Calculated properties

r²SCAN predicts that the 6H-SiC (000-1)–PtCoO2 interface has an interface energy of -4.48 J/m².
r²SCAN gives the β-Ga2O3 (001)–V3B2 interface an interface energy of 0.87 J/m².
r²SCAN gives the InAs (100)–ScGa interface an interface energy of -1.30 J/m².
r²SCAN predicts that the 4H-SiC (000-1)–Sc interface has an interface energy of -0.98 J/m².
r²SCAN predicts that the ZnTe (001)–CrB2 interface has an interface energy of 1.76 J/m².
r²SCAN predicts that the AlGaN2 (10-10)–Ni2In3 interface has an interface energy of 1.95 J/m².
r²SCAN gives the Si (111)–Hf2Si interface, with P segregation an interface energy of 0.73 J/m².
r²SCAN gives NiB on β-Ga2O3(001) an interface energy of 1.25 J/m².
r²SCAN predicts that Zr2Ga on Ga2AsSb(001) has an interface energy of 0.04 J/m².
r²SCAN gives the ZnSe (110)–C49-TiSi2 interface an interface energy of 0.61 J/m².
r²SCAN predicts that the β-Ga2O3 (100)–Pd2Ge interface has an interface energy of 1.78 J/m².
r²SCAN gives Au3In on ZnTe(001) an interface energy of 0.39 J/m².